DFT results

Formula, Space group, System, Method, Remark, Result
Co3HfSi2, Pmmn, (001) surface, "PET-MAD, on structures that it relaxed and DFT didn't", "on (001), O next to Hf, H to Co and Hf", MLIP activation barrier Ea for dissociation of adsorbed H2O at MLIP-optimized geometries 0.19 eV; H2O dissociation TS energy from a machine-learning potential on structures it optimized -0.83 eV
B3FeTi, Cmcm, (131) surface, "PET-MAD, on structures that it relaxed and DFT didn't", "on (131), O next to Ti, H to B and Ti", "MLIP activation barrier Ea for dissociation of adsorbed H2O at MLIP-optimized geometries 0.49 eV; H2O dissociation TS energy from a machine-learning potential on structures it optimized -0.536 eV; dissociative adsorption energy of H2O with fragments on neighboring sites, relaxed and evaluated with a machine-learned potential -1.27 eV"
O10Sn3Ti2, Cmm2, (010) surface, "PET-MAD, on structures that it relaxed and DFT didn't", "on (010), O next to Sn, H to O", "MLIP activation barrier Ea for dissociation of adsorbed H2O at MLIP-optimized geometries 0.11 eV; H2O dissociation TS energy from a machine-learning potential on structures it optimized -0.95 eV; dissociative adsorption energy of H2O with fragments on neighboring sites, relaxed and evaluated with a machine-learned potential -1.05 eV"
Co8GaHf3, R-3m, (0001) surface, "PET-MAD, on structures that it relaxed and DFT didn't", "on (0001), O next to Hf, H to Co and Hf", "MLIP activation barrier Ea for dissociation of adsorbed H2O at MLIP-optimized geometries 0.31 eV; H2O dissociation TS energy from a machine-learning potential on structures it optimized -0.935 eV; dissociative adsorption energy of H2O with fragments on neighboring sites, relaxed and evaluated with a machine-learned potential -2.24 eV"
NbO4Ru, I41md, (100) surface, "PET-MAD, on structures that it relaxed and DFT didn't", "on (100), O next to Ru, H to O", "MLIP activation barrier Ea for dissociation of adsorbed H2O at MLIP-optimized geometries 1.08 eV; H2O dissociation TS energy from a machine-learning potential on structures it optimized -0.31 eV; dissociative adsorption energy of H2O with fragments on neighboring sites, relaxed and evaluated with a machine-learned potential -0.61 eV"
CGe2V4, P-62m, (11-20) surface, "PET-MAD, on structures that it relaxed and DFT didn't", "on the VGe side of (11−20), O nearest to V, H to Ge", MLIP activation barrier Ea for dissociation of adsorbed H2O at MLIP-optimized geometries 0.24 eV; H2O dissociation TS energy from a machine-learning potential on structures it optimized -1.184 eV
IrTaTi4, C2/m, (010) surface, "PET-MAD, on structures that it relaxed and DFT didn't", "on (010), nearest to Ti", MLIP activation barrier Ea for dissociation of adsorbed H2O at MLIP-optimized geometries 0.05 eV; H2O dissociation TS energy from a machine-learning potential on structures it optimized -0.861 eV
Ta2NbC2, R-3m, (01-15) surface, "PET-MAD, on structures that it relaxed and DFT didn't", "on (01−15), next to Ta", "MLIP activation barrier Ea for dissociation of adsorbed H2O at MLIP-optimized geometries 0.38 eV; H2O dissociation TS energy from a machine-learning potential on structures it optimized -0.59 eV; dissociative adsorption energy of H2O with fragments on neighboring sites, relaxed and evaluated with a machine-learned potential -2.51 eV"
Cu2SnZr, P63/mmc, (11-20) surface, "PET-MAD, on structures that it relaxed and DFT didn't", "on (11−20), O next to Zr, H to Cu and Zr", "MLIP activation barrier Ea for dissociation of adsorbed H2O at MLIP-optimized geometries 0.60 eV; H2O dissociation TS energy from a machine-learning potential on structures it optimized -0.46 eV; dissociative adsorption energy of H2O with fragments on neighboring sites, relaxed and evaluated with a machine-learned potential -2.30 eV"
Co5Fe, Cmmm, (131) surface, "PET-MAD, on structures that it relaxed and DFT didn't", "on (131), O next to Fe, H to Co and Fe", MLIP activation barrier Ea for dissociation of adsorbed H2O at MLIP-optimized geometries 0.63 eV; H2O dissociation TS energy from a machine-learning potential on structures it optimized -0.14 eV
B3FeTa, Cmcm, (131) surface, "PET-MAD, on structures that it relaxed and DFT didn't", "on (131), O next to Ta, H to B, Fe and Ta", MLIP activation barrier Ea for dissociation of adsorbed H2O at MLIP-optimized geometries 0.67 eV; H2O dissociation TS energy from a machine-learning potential on structures it optimized -0.259 eV